Computed values

Cu1 Mg1 P1 in Pnma by r2SCAN -> rms vibrational amplitude of magnesium along a single axis at T = 298 K 0.094 Å, rms vibrational amplitude of copper along a single axis at T = 298 K 0.105 Å, rms vibrational amplitude of phosphorus along a single axis at T = 298 K 0.077 Å